Simulation summary

When MoW2NbS8 (P3m1) is calculated with GFN1-xTB (tight binding) (remark: doubtful: it relaxed to a cell whose proportions differ from the given one's by over 8%), the DOS within ~0.4 eV of EF is 0.261 states/eV per atom.
When the neutral Mo vacancy (site 2 of 2) in δ-MoN (P63mc) (periodic cell with 32 atoms) is calculated with DFT (PBE), the DOS within ~0.4 eV of EF is 0.448 states/eV per atom.